{"compound": "Sr3Mg2Au3Sn", "space_group": "Amm2, No. 38", "system": "(010) slab, slab thickness = 13.5 Å", "method": "r2SCAN+SOC", "workfunction [eV]": 2.78}
{"compound": "AlGeP", "space_group": "P3m1, No. 156", "system": "(11-20) slab, slab thickness = 5.9 Å", "method": "r2SCAN meta-GGA", "workfunction [eV]": 5.18}
{"compound": "Pd8Al2Sb", "space_group": "C2/m, No. 12", "system": "(110) slab, slab thickness = 11.6 Å", "method": "r2SCAN meta-GGA", "workfunction [eV]": 4.46}
{"compound": "Pt5NiCu4", "space_group": "P4/mmm", "system": "(110) surface, 3.8 Å film", "method": "r2SCAN meta-GGA", "remark": "doubtful", "workfunction [eV]": 5.32}
{"compound": "Ti2PtNi2", "system": "(100)-oriented film, ~10 Å thick, indexed on the ordered crystal's axes", "method": "r2SCAN meta-GGA", "workfunction [eV]": 3.95}
{"compound": "EuAl2Ge2", "space_group": "P-3m1", "system": "(11-20) surface, 8.4 Å film", "method": "r2SCAN meta-GGA", "workfunction [eV]": 3.44}
{"compound": "MgTaGe", "space_group": "P4/nmm, No. 129", "system": "(001) slab, slab thickness = 14.0 Å", "method": "r2SCAN meta-GGA", "workfunction [eV]": 3.93}
{"compound": "Pt2B", "space_group": "Pnnm, No. 58", "system": "(010) slab, slab thickness = 13.9 Å", "method": "vdW-DF3-opt1", "workfunction [eV]": 5.31}
{"compound": "U2RhC2", "space_group": "I4/mmm, No. 139", "system": "(001) slab, slab thickness = 6.2 Å", "method": "PBEsol+SOC", "workfunction [eV]": 3.21}
{"compound": "hexagonal Laves phase LuRe2", "system": "(10-10) slab, slab thickness = 9.2 Å", "method": "HSEsol", "workfunction [eV]": 3.38}
{"compound": "pentamagnesium digallide (Mg5Ga2)", "space_group": "C2/c, No. 15", "system": "(001) slab, slab thickness = 6.8 Å", "method": "HSE06 hybrid DFT", "workfunction [eV]": 3.83}
{"compound": "Hf6CN5", "space_group": "C2/m, No. 12", "system": "(100) slab, slab thickness = 20.3 Å", "method": "DFT-LDA", "workfunction [eV]": 2.61}
{"compound": "RuCo4Ni", "space_group": "Amm2", "system": "(010) surface, 3.8 Å film", "method": "r2SCAN meta-GGA", "remark": "doubtful", "workfunction [eV]": 4.48}
{"compound": "LiRuO3", "space_group": "Pnma, No. 62", "system": "(001) slab, slab thickness = 5.0 Å", "method": "r2SCAN meta-GGA", "workfunction [eV]": 5.27}
{"compound": "Y3Pd2", "space_group": "P4/mbm", "system": "(100) surface, 3.8 Å film", "method": "r2SCAN meta-GGA", "workfunction [eV]": 3.13}
{"compound": "Pt8Sb", "space_group": "I4/mmm, No. 139", "system": "(100) slab, slab thickness = 8.4 Å", "method": "r2SCAN+SOC", "workfunction [eV]": 5.20}
{"compound": "Y3FeAl3Sn2", "space_group": "P-62m, No. 189", "system": "(10-10) slab, slab thickness = 12.4 Å", "method": "HSE06 hybrid DFT", "workfunction [eV]": 3.23}
{"compound": "SrZn2", "space_group": "P6_3/mmc, No. 194", "system": "(10-10) slab, slab thickness = 10.0 Å", "method": "GGA-PBEsol", "workfunction [eV]": 2.48}
{"compound": "TaWSi4", "space_group": "P4/mmm, No. 123", "system": "(110) slab, slab thickness = 6.8 Å", "method": "GGA-PBEsol", "workfunction [eV]": 4.33}
{"compound": "WFePt2", "space_group": "P4/mmm, No. 123", "system": "(110) slab, slab thickness = 3.8 Å", "method": "HSEsol", "workfunction [eV]": 4.82}
{"compound": "Co4ZnGa3", "space_group": "R-3m", "system": "(10-10) surface, 5.8 Å film", "method": "HSE06 hybrid DFT", "remark": "doubtful", "workfunction [eV]": 4.43}
{"compound": "CaLa4Zn5", "space_group": "P4/mmm, No. 123", "system": "(110) slab, slab thickness = 10.4 Å", "method": "r2SCAN meta-GGA", "workfunction [eV]": 2.93}
{"compound": "BaGaAl", "space_group": "P4/nmm, No. 129", "system": "(100) slab, slab thickness = 8.9 Å", "method": "N12-SX", "workfunction [eV]": 2.48}
{"compound": "TiTaIn2", "space_group": "P4/mmm, No. 123", "system": "(110) slab, slab thickness = 6.2 Å", "method": "GGA-PBEsol", "workfunction [eV]": 4.21}